We ran PBEsol at r2SCAN's lattice on the Si_Ga defect in monoclinic Ga2O3 (charge +1, at a 4-fold site of Ga, Cs symmetry, local vibrational mode: the highest of 4, mainly a stretch of O-Si) (remark: its lab check passed, but had no case like this) and found that its harmonic wavenumber is 868 cm-1.